Computed values

We ran r²SCANh on α-BiB₃O₆ (C2) and found that its magnetic moment per atom is 0.00 μB per atom.
We ran DFT-r2SCAN on NbBO4 (I41/a) and found that its magnetic moment per atom is 0.00 μB per atom.
We ran r²SCAN+U on brownmillerite-type La₂Co₂O₅ and found that its calculated band gap is 2.49 eV.
We ran DFT-r2SCAN on monoclinic InSn₂SbO₈ (C2/c) and found that its volume per atom is 11.9 Å3/atom.
We ran rev-vdW-DF2 on triclinic (P₂Cl₂)(AsCl₃)₄ (P1̄) and found that its calculated band gap is 2.17 eV.
We ran DFT-r2SCAN on SrSnV2WO11 (Cc) and found that its volume per atom is 14.6 Å3/atom.
When cubic ZnBe₃Te₄ (100) (P4̄3m) is calculated with DFT-r2SCAN, the surface energy per unit area is 0.62 J m⁻².
When orthorhombic MnSeO₃ (Pnma) is calculated with r²SCAN+U (remark: without scattering by spins), the lattice thermal conductivity along the a axis at 300 K from the Boltzmann transport equation with r2SCAN+U is 3.46 W/m-K, the lattice thermal conductivity along the b axis at 300 K (BTE, r2SCAN+U) is 3.67 W/m-K, the c-axis lattice thermal conductivity at 300 K from the Boltzmann transport equation with r2SCAN+U is 3.57 W/m-K, the maximum directional κ_L at 300 K from the r2SCAN+U phonon Boltzmann transport equation is 3.67 W/m-K and the average lattice thermal conductivity of the isotopically pure crystal at 300 K (BTE, r2SCAN+U) is 3.59 W/m-K.